{"compound": "intermetallic CaYIr₂Ga", "space_group": "Imm2, orthorhombic", "method": "PBEsol", "atomic volume [Å3/atom]": 20}
{"compound": "Ga₆P₃NSb₂", "space_group": "Cm, monoclinic", "method": "PBEsol", "bulk modulus B_0 [GPa]": 74}
{"compound": "intermetallic BaAu₂ZnGa", "space_group": "I4̄m2, tetragonal", "method": "HSE06", "calculated E_g [eV]": 0.0}
{"compound": "Li₂PbGeS₄", "space_group": "I4̄2m, tetragonal", "system": "+2.4% [001] uniaxial strain", "method": "PBEsol", "atomic volume [Å3/atom]": 20}
{"compound": "sodium silver fluoride Na₂AgF₃", "space_group": "Immm, orthorhombic", "method": "r²SCAN", "direction-averaged hole mass m_h (harmonic mean) [mₑ]": 2.013}
{"compound": "rubidium zinc chloride Rb₂ZnCl₄", "space_group": "I4/mmm, tetragonal", "method": "PET-OMat-S (machine-learned potential)", "E_f [eV atom⁻¹]": -1.8}
{"compound": "intermetallic AgPdZn₂", "space_group": "P4/mmm, tetragonal", "method": "r²SCAN", "c-axis resistivity–mean free path product [10⁻¹⁶ Ω m²]": 8.443}
{"compound": "zirconium tantalum titanium germanide Zr₄Ta₃TiGe₄", "space_group": "I4̄2m, tetragonal", "method": "PBEsol", "elastic constant C33 [GPa]": 323.7, "elastic constant C44 [GPa]": 87.90, "Poisson's ratio (Voigt–Reuss–Hill average)": 0.305, "longitudinal wave velocity of the polycrystalline aggregate [km s⁻¹]": 5.143, "polycrystalline shear wave velocity [km s⁻¹]": 2.725, "Debye temperature from elastic wave velocities [K]": 345.7}
{"compound": "scheelite-type LuVO₄", "space_group": "I4₁/a, tetragonal", "system": "+4.5% shear, axes [100] and [001]", "method": "r²SCAN", "static relative permittivity": 16}
{"compound": "intermetallic Mo₄W₃Al", "space_group": "Pmmm, orthorhombic", "system": "in the unit cell of Ta₄W₃Al", "method": "WC", "DOS within ~0.2 eV of E_F [states/eV per atom]": 0.843}
{"compound": "AgGa₃As₂Se₂", "space_group": "P4̄m2, tetragonal", "method": "BLYP", "atomic volume [Å3/atom]": 26}
{"compound": "La3Ge", "space_group": "Pm-3m", "method": "LDA", "E_f [eV atom⁻¹]": -0.4}
{"compound": "intermetallic TiW", "space_group": "P4/nmm, tetragonal", "method": "SG4", "remark": "without LO-TO splitting", "top zone-centre optical mode [cm⁻¹]": 274}
{"compound": "intermetallic Pt₃Sn₂Pb", "space_group": "R32, rhombohedral", "method": "r2SCAN+SOC", "E_f [eV atom⁻¹]": -0.5}
{"compound": "BaCoF6", "space_group": "R-3m", "method": "mBEEF", "magnetic moment [μB/atom]": 0.6}
{"compound": "intermetallic Ni₄In₅Sn₃", "space_group": "P4̄3m, cubic", "method": "PBEsol", "VRH shear modulus G [GPa]": 42.97, "Young's modulus (Voigt–Reuss–Hill average) [GPa]": 112.1, "highest zone-center phonon frequency of the computed cell [cm⁻¹]": 201.0, "Poisson's ratio (Voigt–Reuss–Hill average)": 0.304, "longitudinal wave velocity of the polycrystalline aggregate [km s⁻¹]": 4.269, "polycrystalline shear wave velocity [km s⁻¹]": 2.264}